Computed values

1. C12Cl8N4S2 in C2/m: HSE06+D3 calculated band gap 1.10 eV
2. Ir2NiSe4 in C2/m, uniaxial ε_[001] = -2.4%, ε⊥ = 0: EV93 calculated band gap 0.00 eV